Computed values

- monoclinic RhBa4AsBrCl in P2/m, No. 10: WC energy relative to the composition-weighted average of Ba4RhAsBr2 and Ba4RhAsCl2 in their P2/m forms -3.748 meV per atom